DFT results

| crystal | space group | case | method | remark | result |
|---|---|---|---|---|---|
| monoclinic HfO2 | P21/c | interstitial Li, net spin 0 μB at charge +1 and 1 μB at charge 0 | HISS | one charge is never the lowest (negative U) | offset ΔQ of the potential energy curve minima for charge states +1 and 0 2.44 amu^½ Å; max. atomic displacement, +1/0 0.20 angstrom |
| β-trisilicon tetranitride | - | pair made of Ge incorporated on the Si sublattice and a N vacancy, on N bonded to 3 Si at 1.74 Å on average, magnetization 1 μB per cell at charge -2 and 0 μB per cell at charge -3, not the lowest-energy form at charge -3 | hybrid DFT (HSE06) | - | offset ΔQ of the potential energy curve minima for charge states -2 and -3 2.31 amu^½ Å; max. atomic displacement, -2/-3 0.23 angstrom |
| 4H-SiC | P63mc | interstitial Pt, net spin 0 μB at charge 0 and 1 μB at charge -1 | hybrid DFT (HSE06) | - | offset ΔQ of the potential energy curve minima for charge states 0 and -1 2.83 amu^½ Å; max. atomic displacement, 0/-1 0.31 angstrom |